With transition-state theory on rev-vdW-DF2//r2SCAN+rVV10, we obtain for H2 adsorbed on a full inhibitor layer of butanethiol (bound by BuSH + OH* → C4H9S* + H2O; 4.1 per nm²) on amorphous MoO3 with an OH density of 4.1 nm⁻², as a model of native Mo oxide (surface cell area 1.46 nm², p = 10 Pa) (remark: r2SCAN+rVV10 missed its lab check on layers' densities and losses; one patch of a glass that a learned potential made) a log10(equilibrium coverage) of the molecularly adsorbed species at 250 °C, as a fraction of sites and with reactions neglected of -7.8.

With transition-state theory on r2SCAN+rVV10, we obtain for H2 adsorbed on amorphous Al2O3 with adsorbed O-Ru(C6H6)(chd·H)* (OH density 7.2 per nm²) from the addition of Ru(C6H6)(chd) to O-H* with no gas-phase byproduct (surface cell area 1.11 nm², p = 10 Pa) (remark: not checked against measurements; one patch of a glass that a learned potential made; the slab has a lower form) a log10(equilibrium coverage) of the molecularly adsorbed species at 250 °C, as a fraction of sites and with reactions neglected of -7.6.

With transition-state theory on optB88-vdW//r2SCAN+rVV10, we obtain for Si(NCO)4 adsorbed on a full inhibitor layer of aniline (bound by aniline → C6H6N* + ½ H2; 2.6 per nm²) on clean Mo(110) (surface cell area 1.54 nm², p = 10 Pa) (remark: not checked against measurements; with estimated vibrations) a log10(equilibrium coverage) of the molecularly adsorbed species at 250 °C, as a fraction of sites and with reactions neglected of -6.4.

With transition-state theory on optB88-vdW//r2SCAN+rVV10, we obtain for RuO4 adsorbed on a full inhibitor layer of butyl(dimethylamino)dimethylsilane (bound by SiMe2(nBu)(NMe2) → SiC8H20N* + ½ H2; 1.3 per nm²) on clean Cu(111) (surface cell area 1.48 nm², p = 10 Pa) (remark: not checked against measurements; with estimated vibrations) a log10(equilibrium coverage) of the molecularly adsorbed species at 250 °C, as a fraction of sites and with reactions neglected of 0.0.

With transition-state theory on r2SCAN+rVV10, we obtain for tris(methylcyclopentadienyl)yttrium adsorbed on a full inhibitor layer of (dimethylamino)trimethylsilane (bound by SiMe3(NMe2) → SiC5H14N* + ½ H2; 2.0 per nm²), less one molecule per cell, on clean W(110) (surface cell area 1.48 nm², p = 10 Pa) (remark: not checked against measurements; with estimated vibrations) a log10(equilibrium coverage) of the molecularly adsorbed species at 250 °C, as a fraction of sites and with reactions neglected of 0.0.

Calculations on MoO2Cl2 adsorbed on a full inhibitor layer of aniline (bound by aniline + NH2* → C6H6N* + NH3; 3.8 per nm²) on amine-functionalized monoclinic HfO2(001) bearing 3.8 bridging NH2 and 3.8 bridging OH groups per square nanometer (surface cell area 1.06 nm², p = 10 Pa) with transition-state theory on r2SCAN+rVV10 (remark: not checked against measurements; the slab has a lower form; with estimated vibrations) yield a log10(equilibrium coverage) of the molecularly adsorbed species at 400 °C, as a fraction of sites and with reactions neglected of -8.8.

With transition-state theory on rev-vdW-DF2//r2SCAN+rVV10, we obtain for tricarbonyl(trimethylenemethane)ruthenium adsorbed on a full inhibitor layer of 3-hexyne (bound by hexyne → C6H9* + ½ H2; 3.0 per nm²) on bare Pt(111) (1.67 nm² cell, gas at 10 Pa) (remark: not checked against measurements; with estimated vibrations) a log10(equilibrium coverage) of the molecularly adsorbed species at 250 °C, as a fraction of sites and with reactions neglected of -9.2.

With transition-state theory on ωB97M-V//r2SCAN+rVV10, we obtain for bis(ethylcyclopentadienyl)ruthenium adsorbed on a full inhibitor layer of aniline (bound by aniline → C6H6N* + H*; 1.4 per nm²) on dried a-SiO2 with strained, exposed Si sites and 1.4 free OH/nm² (surface cell area 1.45 nm², p = 10 Pa) (remark: not checked against measurements; one patch of a glass that a learned potential made; the slab has a lower form; with estimated vibrations) a log10(equilibrium coverage) of the molecularly adsorbed species at 250 °C, as a fraction of sites and with reactions neglected of -4.7.

With transition-state theory on optB88-vdW//r2SCAN+rVV10, we obtain for tricarbonyl(2,3-dimethylbutadiene)ruthenium adsorbed on distorted bare cubic TaN(100) surface (surface cell area 1.54 nm², p = 10 Pa) (remark: not checked against measurements; a structure isn't fully relaxed; includes a rearrangement of the surface; its electronic state is in doubt; the adsorbed molecule has a nearly broken bond; the ideal slab's distortion is peculiar to this cell) a log10(equilibrium coverage) of the molecularly adsorbed species at 250 °C, as a fraction of sites and with reactions neglected of 0.0.

With transition-state theory on r2SCAN+rVV10, we obtain for bis(acetylacetonato)dicarbonylruthenium adsorbed on a full inhibitor layer of butanethiol (bound by BuSH → C4H9S* + ½ H2; 5.7 per nm²), less one molecule per cell, on clean Ru(0001) (surface cell area 1.57 nm², p = 10 Pa) (remark: not checked against measurements; with estimated vibrations) a log10(equilibrium coverage) of the molecularly adsorbed species at 250 °C, as a fraction of sites and with reactions neglected of -8.3.

With transition-state theory on r2SCAN+rVV10, we obtain for H2O adsorbed on a full inhibitor layer of acetylacetone (enol) (bound by Hacac → C5H7O2* + ½ H2; 2.7 per nm²) on bare Co(0001) (1.47 nm² cell, gas at 10 Pa) (remark: this method missed its lab check on layers' densities and losses) a log10(equilibrium coverage) of the molecularly adsorbed species at 250 °C, as a fraction of sites and with reactions neglected of -6.8.

Calculations on bis(acetylacetonato)dioxomolybdenum adsorbed on a full inhibitor layer of aniline (bound by aniline → C6H6N* + ½ H2; 4.5 per nm²), less one molecule per cell, on bare TiN(100) surface (surface cell area 1.78 nm², p = 10 Pa) with transition-state theory on r2SCAN+rVV10 (remark: not checked against measurements; it binds more strongly between the inhibitors; its electronic state is in doubt; rates may be too high at low temperature; with estimated vibrations) yield a log10(equilibrium coverage) of the molecularly adsorbed species at 250 °C, as a fraction of sites and with reactions neglected of -6.7.

With transition-state theory on optB88-vdW//r2SCAN+rVV10, we obtain for bis(ethylcyclopentadienyl)ruthenium adsorbed on a full inhibitor layer of acetylacetone (enol) (bound by Hacac + OH* → C5H7O2* + H2O; 2.5 per nm²), less one molecule per cell, on native-oxide model for ruthenium consisting of a disordered RuO2 layer on Ru(0001) with 3.8 OH per square nanometre (surface cell area 1.57 nm², p = 10 Pa) (remark: not checked against measurements; its electronic state is in doubt; one patch of a glass that a learned potential made; with estimated vibrations) a log10(equilibrium coverage) of the molecularly adsorbed species at 250 °C, as a fraction of sites and with reactions neglected of -0.5.

Calculations on HfCl4 adsorbed on a full inhibitor layer of aniline (bound by aniline + OH* → C6H6N* + H2O; 3.3 per nm²), less one molecule per cell, on OH-terminated hexagonal La2O3(0001) at a coverage of 10.0 OH nm⁻² (surface cell area 1.20 nm², p = 10 Pa) with transition-state theory on rev-vdW-DF2//r2SCAN+rVV10 (remark: not checked against measurements; the slab has a lower form; the surface has many forms, and lower ones may exist; with estimated vibrations) yield a log10(equilibrium coverage) of the molecularly adsorbed species at 250 °C, as a fraction of sites and with reactions neglected of -1.3.

With transition-state theory on rev-vdW-DF2//r2SCAN+rVV10, we obtain for bis(ethylcyclopentadienyl)ruthenium adsorbed on a full inhibitor layer of (3-aminopropyl)triethoxysilane (bound by APTES → SiC9H22NO3* + H*; 1.7 per nm²), less one molecule per cell, on amorphous Si3N4 with 4.3 NH2 and 4.3 NH per nm² (1.16 nm² cell, gas at 10 Pa) (remark: not checked against measurements; one patch of a glass that a learned potential made; the slab has a lower form; with estimated vibrations) a log10(equilibrium coverage) of the molecularly adsorbed species at 250 °C, as a fraction of sites and with reactions neglected of -4.9.

Calculations on MoO2Cl2 adsorbed on a full inhibitor layer of (dimethylamino)trimethylsilane (bound by SiMe3(NMe2) → SiC5H14N* + ½ H2; 2.0 per nm²) on clean tetragonal W2N(001) with a β-Mo2N-type structure (surface cell area 1.46 nm², p = 10 Pa) with transition-state theory on optB88-vdW//r2SCAN+rVV10 (remark: not checked against measurements; its electronic state is in doubt; the slab has a lower form; with estimated vibrations) yield a log10(equilibrium coverage) of the molecularly adsorbed species at 400 °C, as a fraction of sites and with reactions neglected of 0.0.

Calculations on (1-ethyl-1,4-cyclohexadiene)(ethylbenzene)ruthenium adsorbed on Cl-capped silicon (100)-(2×1) surface, one Cl on each atom of the dimers (surface cell area 1.18 nm², p = 10 Pa) with transition-state theory on HSE06-D3(BJ)//r2SCAN+rVV10 (remark: not checked against measurements; an electron probably moves on adsorption; crowded by its periodic images; its electronic state is in doubt) yield a log10(equilibrium coverage) of the molecularly adsorbed species at 250 °C, as a fraction of sites and with reactions neglected of -7.9.

With transition-state theory on optB88-vdW//r2SCAN+rVV10, we obtain for H2 adsorbed on amorphous WO3 with 4.1 OH per nm² (a model of tungsten's native oxide), carrying the product of O-H* + Ru(EtCp)(dmpd) → O-Ru(EtCp)* + Hdmpd (1.46 nm² cell, gas at 10 Pa) (remark: not checked against measurements; one patch of a glass that a learned potential made; the precursor's own reaction is doubtful) a log10(equilibrium coverage) of the molecularly adsorbed species at 250 °C, as a fraction of sites and with reactions neglected of -7.7.

With transition-state theory on rev-vdW-DF2//r2SCAN+rVV10, we obtain for HfCl4 adsorbed on a full inhibitor layer of aniline (bound by aniline → C6H6N* + ½ H2; 3.0 per nm²) on clean Rh(111) (surface cell area 0.99 nm², p = 10 Pa) (remark: not checked against measurements; its electronic state is in doubt; r2SCAN+rVV10's magnetism here may be an artefact; with estimated vibrations) a log10(equilibrium coverage) of the molecularly adsorbed species at 250 °C, as a fraction of sites and with reactions neglected of -4.7.

Calculations on (cyclopentadienyl)tris(dimethylamido)hafnium adsorbed on 4H-SiC(0001):H (one Si–H bond per topmost Si) (surface cell area 0.98 nm², p = 10 Pa) with transition-state theory on HSE06-D3(BJ)//r2SCAN+rVV10 (remark: not checked against measurements; on the hexagonally stacked one of this polytype's two terraces) yield a log10(equilibrium coverage) of the molecularly adsorbed species at 250 °C, as a fraction of sites and with reactions neglected of -7.9.

With transition-state theory on HSE06-D3(BJ)//r2SCAN+rVV10, we obtain for tricarbonyl(trimethylenemethane)ruthenium adsorbed on a full inhibitor layer of aniline (bound by aniline + OH* → C6H6N* + H2O; 3.6 per nm²), less one molecule per cell, on native cobalt oxide, modelled as wurtzite CoO(0001) with 5.7 bridging OH/nm² (surface cell area 1.40 nm², p = 10 Pa) (remark: not checked against measurements; with estimated vibrations) a log10(equilibrium coverage) of the molecularly adsorbed species at 250 °C, as a fraction of sites and with reactions neglected of -7.3.